DFT-PBEsol gives Pt5Ni7 (Cm) a formation energy of -0.05 eV per atom.